Calculated properties

* Mg₅S₄Se in Cm: WC atomic volume 23.8 Å^3/atom
* Al₂NP in P3m1: GGA-PBE mass density 2.691 g/cm³, mean nearest-neighbor separation 2.037 Å, unit-cell parameter a 3.487 Å, c 5.800 Å, average first-shell bond length around the Al site 2.099 Å